Al$_{6}$P$_{5}$N (P31m) (-1.2% biaxial strain in the (0001) plane) was studied in DFT-PBE, where its volume equals 18.6 Å^3/atom.
Within DFT-PBE, MnFePt2Ni4 (C2/m) (+2.25% uniaxial strain along [001]) is found to have a volume of 12.8 Å^3/atom.
ScInN$_{2}$ (scandium indium nitride) (P3m1) was studied in DFT-PBE, where its volume equals 15.3 Å^3/atom.
Within DFT-PBEsol, intermetallic PtNi$_{3}$ (R$\bar{3}$m) (no spin) is found to have a volume of 11.8 Å^3/atom.
Within PBE+D3(BJ), Bi$_{4}$Se$_{3}$Te$_{3}$ (Pm) (+1.5% biaxial strain in the (001) plane) is found to have a volume of 30.9 Å^3/atom.
Within SevenNet-l3i5 (machine-learned potential), AgScF$_{4}$ (silver scandium fluoride) (R$\bar{3}$m) is found to have a volume of 13.8 Å^3/atom.
InGaAs$_{2}$ (indium gallium arsenide) (P3m1) was studied in DFT-PBEsol, where its volume equals 25.4 Å^3/atom.
Within SevenNet-0 (machine-learned potential), Ta$_{5}$C$_{6}$ (tantalum carbide) (P6$_{3}$/mcm) is found to have a volume of 12.1 Å^3/atom.